Simulation summary

Calculations on Cd7 S2 Se3 Te2 (#160) with HSE12s yield a theoretical smallest valence-to-conduction band gap at the same k-point of 0.835 eV and a directionally averaged hole effective mass (harmonic mean) of 0.325 mₑ.

With B1WC, we obtain for Hg1 Sc2 Se1 Te3 (#1) a theoretical smallest valence-to-conduction band gap at the same k-point of 2.152 eV.

With DFT-LDA, we obtain for Ba1 Li2 Na2 P2 (#166) a theoretical smallest valence-to-conduction band gap at the same k-point of 1.034 eV.

With LAK, we obtain for Ba1 Se4 W1 (#141) ((001) biaxial strain, ε∥ = +2%, ε⊥ = 0) a theoretical smallest valence-to-conduction band gap at the same k-point of 1.393 eV.

With DD-RSH-CAM, we obtain for ZnSnF6 (P312) a theoretical smallest valence-to-conduction band gap at the same k-point of 10.84 eV.

With DD-RSH-CAM+SOC, we obtain for As2 O7 Zn2 (#15) a theoretical smallest valence-to-conduction band gap at the same k-point of 6.484 eV.

With r²SCAN, we obtain for layered perovskite K2ZnF4 a theoretical smallest valence-to-conduction band gap at the same k-point of 6.478 eV.

Calculations on Cu1 Ga1 Te4 Zn2 (#121) ((100) biaxial strain, ε∥ = +1.6%, ε⊥ = 0) with AM05 yield a theoretical smallest valence-to-conduction band gap at the same k-point of 0.562 eV.

Calculations on K2TlVSe4 (I-42m) with RS-DDH yield a theoretical smallest valence-to-conduction band gap at the same k-point of 2.462 eV.

With optPBE-vdW, we obtain for BeHgZn3S3Te2 (Cm) a theoretical smallest valence-to-conduction band gap at the same k-point of 0.492 eV.

Calculations on Al3 As4 Ga5 Sb4 (#38) with HSE yield a theoretical smallest valence-to-conduction band gap at the same k-point of 0.918 eV.

Calculations on C2 Cu1 N3 (#63) ((010) biaxial strain, ε∥ = +2%, ε⊥ = 0) with DFT-LDA (remark: doubtful: it relaxed to a cell whose proportions differ from the given one's by over 8%) yield a theoretical smallest valence-to-conduction band gap at the same k-point of 1.961 eV.

Calculations on Ge1 N2 O1 Ti1 (#9) with LAK yield a theoretical smallest valence-to-conduction band gap at the same k-point of 3.094 eV.

Calculations on I4 In2 Sn1 (#12) (P = 0.5 GPa) with r2SCANh+SOC yield a theoretical smallest valence-to-conduction band gap at the same k-point of 1.486 eV.

With HISS, we obtain for orthorhombic CsPbBr3 (#62) (+1.6% [001] uniaxial strain, lateral dimensions fixed) a theoretical smallest valence-to-conduction band gap at the same k-point of 4.181 eV.

With HSE, we obtain for ordered Sc0.5In0.5N (#141) (biaxial ε∥ = -0.75%, (001) plane) a theoretical smallest valence-to-conduction band gap at the same k-point of 2.777 eV.

Calculations on Cd1 Hg1 Se4 Sn2 (#12) with HSE (remark: doubtful: the result may owe much to the strain of another method's geometry) yield a theoretical smallest valence-to-conduction band gap at the same k-point of 0.876 eV.

Calculations on Ca4N2ClI (R-3m) (-1.2% biaxial strain in the (11-20) plane) with GAM yield a theoretical smallest valence-to-conduction band gap at the same k-point of 2.368 eV.

With r²SCAN, we obtain for Ag2 Cl6 Na1 Sc1 (#148) a theoretical smallest valence-to-conduction band gap at the same k-point of 3.428 eV.

With HSE, we obtain for In4AlP4Bi (Imm2) (remark: doubtful) a theoretical smallest valence-to-conduction band gap at the same k-point of 0.338 eV.

Calculations on As2 B3 Sb1 (#119) with WC yield a theoretical smallest valence-to-conduction band gap at the same k-point of 0.836 eV.

With MN12-SX, we obtain for 2H-WS2 (shear strain of +2.25% between the [0001] and [1-100] directions) a theoretical smallest valence-to-conduction band gap at the same k-point of 2.383 eV. Experiment gives unstrained WS2 (P63/mmc) a smallest direct gap of 2.0 eV (300 K, A exciton transition energy, exciton binding not added).

With HSE, we obtain for Al2 O6 Sr3 (#139) (biaxial ε∥ = +0.8%, (001) plane) a theoretical smallest valence-to-conduction band gap at the same k-point of 3.932 eV. Experimentally, unstrained Al2 O6 Sr3 (Pa-3) has a band gap of 6.3 eV.

With GGA-PBEsol, we obtain for Mg2 O3 Zn1 (#139) (P = 16 GPa) a theoretical smallest valence-to-conduction band gap at the same k-point of 4.018 eV.